Simulation summary

## Sn2S2SeTe (space group Pm)
optB88-vdW results
calculated band gap: 0.0 eV